An Y-for-Ba substitution (YBa) in Ba$_3$W$_2$O$_9$ (space group R$\bar{3}$c, No. 167) was studied in the study of a defect in HSE06 (with r²SCAN's lattice and size correction), where its HSE06 donor charge transition level below the conduction band minimum equals 1.19 eV, its acceptor transition level of the defect above the valence band maximum (HSE06) equals 3.89 eV and its HSE06 trap depth of the deepest defect level, relative to the nearest band edge equals 1.19 eV.